First-principles data

When Sn3SbAs2 in Immm, orthorhombic is calculated with DFT (LDA) (remark: doubtful: it includes the strain energy of another functional's geometry), the energy of mixing from SnAs and SnSb in the Fm-3m structure is 19.27 meV/atom.